tetragonal HgSb2 (I4_1/amd), (110) facet, 8.2 Å film by HSE06 -> IP 4.49 eV
RuRh3Al4 (Pmmm), neutral O interstitial, 32-atom cell by r²SCAN -> electronic DOS in a window of about ±0.4 eV centered on the Fermi energy 0.254 states/eV per atom
YCu2Bi2Te2O4 (I4/mmm), neutral Cu-on-Te antisite, 33-atom cell, from the pure elements by r2SCAN+rVV10 (remark: doubtful: it includes the strain energy of another functional's geometry) -> E_form 2.53 eV
tetragonal Ca2Ru2O7 (I4_1/amd), Ga incorporated on the Ca sublattice (Ga_Ca), 1 in 8 by MACE-MPA-0 (machine-learned potential) -> substitutional energy 1.69 eV
AlB2-type CrB2, Al incorporated on the Cr sublattice (Al_Cr), 25% Al by AM05 -> electronic DOS in a window of about ±0.4 eV centered on the Fermi energy 0.528 states/eV per atom, spin polarization near EF 27.79 %, net μ_spin per cell 3.332 μ_B, maximum atom-resolved spin moment 1.156 μ_B
orthorhombic Mg2LaPt (Cmcm), (010) facet, 5.2 Å film by rev-vdW-DF2 -> E_vac − EF 2.76 eV
tetragonal Ir2AuZn3 (P4/mmm), (110) facet, 8.7 Å film by r2SCAN+SOC -> electronic DOS in a window of about ±0.2 eV centered on the Fermi energy 0.523 states/eV per atom
orthorhombic IrNi3Ge2 (Pmc2_1), Al incorporated on the Ge sublattice (Al_Ge) (next to 4 Ir and 5 Ni), 1 in 8 by HSE06 -> substitutional energy -0.74 eV
orthorhombic ZrPtGe (Pnma), (001) facet, 3.8 Å film by MACE-MPA-0 (machine-learned potential) -> surface formation energy 1.66 J/m²
Ca2AlO4 (I4/mmm) by GAM -> electronic DOS in a window of about ±0.4 eV centered on the Fermi energy 0.746 states/eV per atom
rhombohedral Al7P6As (R3m), neutral As antisite on the Al site (As_Al) (site 4 of 7), 56-atom cell by LDA -> computed HOMO-LUMO gap 0.034 eV
monoclinic Ba3La3AsP2Se3 (Cm) by r²SCAN (remark: doubtful) -> conduction-band effective mass 0.38 mₑ
demicheleite-(Cl) (BiSCl) (Pnma), Mg substituting for Bi, 25% Mg by HSE06+D3(BJ) -> computed widest band gap in the vicinity of the Fermi level 1.371 eV, computed HOMO-LUMO gap 0.711 eV, net μ_spin per cell 1 μ_B, maximum atom-resolved spin moment 0.425 μ_B [measured: undoped BiSCl (SbSI type, Pnma): band gap 1.89 eV]
Ga2PBi (I-42d), (110) surface, 8.3 Å film by SCAN -> E_vac − E_CBM 3.89 eV
Ni2SnAs (Pmmn), (001) surface, 13.0 Å film by LDA (remark: doubtful: it includes the strain energy of another functional's geometry) -> surface formation energy 1.26 J/m²
TiTa2Nb5C4 (P3m1), Mn substituting for Ti, 1 in 4 by r²SCAN -> a-axis lattice constant 3.114 Å, unit-cell edge length c 19.80 Å, ⟨d⟩ from the doped site to its 3 NNs 2.139 Å, change in average atomic volume -0.376 %
tetragonal LaPt2SnP (P4/nmm), (110) facet, 8.9 Å film by HSE06 -> E_vac − EF 4.06 eV
VNi14Ge (P4/mmm), neutral Ni vacancy (site 3 of 5), 32-atom cell by PBEsol -> electronic DOS in a window of about ±0.4 eV centered on the Fermi energy 1.395 states/eV per atom, spin polarization near EF -31.53 %, net μ_spin per cell 7.992 μ_B, maximum atom-resolved spin moment 0.639 μ_B
Sr2MgCu3As4 (C222), Mn substituting for Cu (5-fold site), 1 in 9 by MACE-MPA-0 (machine-learned potential) -> substitutional energy 0.01 eV
trigonal CoNiCu4 (P3m1), (11-20) facet, 6.2 Å film by AM05 -> total magnetic moment per atom 0.39 μB/atom
tetragonal CaMg2CdTe2Se2 (I4/mmm) by PBEsol -> harmonic average of the effective mass of holes over crystal directions 0.644 mₑ, G_Hill 30.73 GPa, aggregate Young's modulus Y (VRH) 77.59 GPa, c11 105.0 GPa, c12 28.97 GPa, c13 29.26 GPa
hexagonal VNbCSn (P-6m2) by HSE06 -> electronic DOS in a window of about ±0.4 eV centered on the Fermi energy 0.472 states/eV per atom
zincblende AlP (F-43m), Mo incorporated on the Al sublattice (Mo_Al), 1 in 27 by PBEsol (remark: doubtful: the moment doesn't fit the electron count, so bands are partly filled on this k-mesh) -> net μ_spin per cell 1.748 μ_B, maximum atom-resolved spin moment 0.880 μ_B
monoclinic Sc4InAlN6 (P2/m), neutral N vacancy (V_N) (site 2 of 4), 24-atom cell by HSE06 -> computed widest band gap in the vicinity of the Fermi level 1.054 eV, computed HOMO-LUMO gap 0.000 eV